Computed values

Crystal; Symmetry; System; Theory; Remark; Result
Fe2Mn; Fmmm, No. 69; -; PW91; -; volume 11.3 Å³ per atom
HfSiC2; P63mc, No. 186; -; SevenNet-0 (machine-learned potential); -; "elastic constant C44 45.28 GPa; Poisson's ratio (Hill average) 0.341; longitudinal speed of sound in a polycrystal 6.181 km/s; transverse speed of sound in a polycrystal 3.038 km/s; elastic Debye temperature 431.8 K"
In3ScO6; R3, No. 146; -; WC; doubtful: it includes the strain energy of another functional's geometry; formation energy -2.11 eV per atom
AlCu2Rh; P4/mmm, No. 123; -; GGA-PBEsol; -; volume 12.4 Å³ per atom
VCrCl6; -; sheet, -1% uniaxial strain in its plane, at right angles to a shortest lattice vector; GGA-PBE; -; electron affinity 5.88 eV
Al3Cu3Ir2; P-6m2, No. 187; -; GGA-PBE; -; density of states within about 0.2 eV of the Fermi level 0.414 states/eV per atom
MoTiLi2O6; R3, No. 146; cell parameters taken from Li2SnMoO6; GGA-PBE; -; static dielectric constant 32.5
Ni2MnHg; Fm-3m; -; r²SCAN; -; lowest optical phonon at the zone centre (negative if imaginary) 163.8 cm⁻¹